DFT results

Al2CeBa3O8 [#164] was studied in DFT-r2SCAN, where its formation energy per atom equals -3.24 eV per atom. Pu3BiK3S8 [#166] was studied in r2SCAN+rVV10, where its formation energy per atom equals -1.67 eV per atom. AgNi2Sr6 [#71] was studied in DFT-r2SCAN, where its formation energy per atom equals 0.01 eV per atom. AgMoO2(PO4) [P21/c] was studied in DFT-r2SCAN, where its formation energy per atom equals -1.91 eV per atom. Within DFT-r2SCAN, Ni2ZrY2 [#71] is found to have a formation energy per atom of -0.28 eV per atom. AlPt6Ge [#121] was studied in DFT-r2SCAN, where its formation energy per atom equals -0.52 eV per atom. Ni2Ca3O6 [#139] was studied in r2SCAN+U, where its formation energy per atom equals -2.19 eV per atom. Within r2SCAN+rVV10, NpTl3Cl6 [#14] is found to have a formation energy per atom of -1.70 eV per atom. Within r2SCAN+rVV10, Tl2RbBSe3 [#11] is found to have a formation energy per atom of -0.63 eV per atom. SnMgLa2 [#123] was studied in DFT-r2SCAN, where its formation energy per atom equals -0.53 eV per atom. C28H22Cd3O20P4 [#2] was studied in r2SCAN+rVV10, where its formation energy per atom equals -0.74 eV per atom. Within DFT-r2SCAN, Zn4AuPd [#12] is found to have a formation energy per atom of -0.23 eV per atom. Au3Pd4 [#71] was studied in DFT-r2SCAN, where its formation energy per atom equals -0.08 eV per atom. Ir3RuSr8O16 [#82] was studied in DFT-r2SCAN, where its formation energy per atom equals -2.24 eV per atom. Sc6TcTl2 [P-62m] was studied in DFT-r2SCAN, where its formation energy per atom equals -0.32 eV per atom. AgCl3 [R-3m] was studied in r2SCAN+rVV10, where its formation energy per atom equals -0.38 eV per atom. Within DFT-r2SCAN, V5Ti [#65] is found to have a formation energy per atom of 0.01 eV per atom. Ru2O5 [#12] was studied in DFT-r2SCAN, where its formation energy per atom equals -0.94 eV per atom. Within DFT-r2SCAN, Ru2UGd [#123] is found to have a formation energy per atom of -0.35 eV per atom. Within DFT-r2SCAN, Al4Co3Y3 [#62] is found to have a formation energy per atom of -0.40 eV per atom. Within DFT-r2SCAN, SnAg6Sr2 [#164] is found to have a formation energy per atom of -0.25 eV per atom. MgBa5 [#123] was studied in DFT-r2SCAN, where its formation energy per atom equals -0.02 eV per atom. Within r2SCAN+rVV10, SrTlLiBr4 [#11] is found to have a formation energy per atom of -1.77 eV per atom. Within DFT-r2SCAN, Hf6GaN3 [#11] is found to have a formation energy per atom of -1.26 eV per atom.